Calculated properties

[Boltzmann equation in r2SCAN+rVV10, with Be's mass set to 65] Cu2BeSnSe4 (I-4), temperature: 300, grain: 20, mass of: Be, mass: 65.0: mean lattice thermal conductivity in grains of 20 nm at 300 K by the Boltzmann equation in r2SCAN, with one element's mass changed = 1.56 W/(m K)
[PBEsol, with independent particles] θ-Ni2Si, gap: HSE06, wavelength: 365, period: 100, width: 30, height: 150: film's refractive index n at 365 nm = 2.60, film's extinction coefficient k at 365 nm = 1.76
[r²SCAN] Zn5Se4S (R3m): lattice thermal conductivity in its best direction at 300 K by the Boltzmann equation in r2SCAN = 15.77 W/(m K)
[r²SCAN] Au1 Ge1 Sc1 (10-13) (P6_3mc, hexagonal): surface energy = 1.30 J/m²
[r2SCAN, harmonic] Au7 Cd12 K2 (P-6, hexagonal): root-mean-square displacement of Au along one axis at 298 K by r2SCAN = 0.140 Å
[r2SCAN+rVV10] Ba2 O3 Zn1 (C2/c, monoclinic): shear modulus = 38 GPa, Young's modulus = 101 GPa
[HSE] In4GeS4 (Pa-3): theoretical band gap = 2.09 eV
[Boltzmann equation in PET-MAD, on a structure that the potential relaxed and DFT didn't] Hg1 Lu2 O4 (C2/m, monoclinic), temperature: 300, grain: 20: mean lattice thermal conductivity at 300 K by the Boltzmann equation in a learned potential = 4.64 W/(m K), lattice thermal conductivity in its best direction at 300 K by the Boltzmann equation in a learned potential = 5.55 W/(m K), lattice thermal conductivity in its worst direction at 300 K by the Boltzmann equation in a learned potential = 3.84 W/(m K), ratio of the best direction's lattice thermal conductivity to the worst's at 300 K by the Boltzmann equation in a learned potential = 1.44, mean lattice thermal conductivity with one isotope of each element at 300 K by the Boltzmann equation in a learned potential = 4.66 W/(m K), mean width of the phonons, as a share of their frequency, at 300 K by the Boltzmann equation in a learned potential = 2.37 %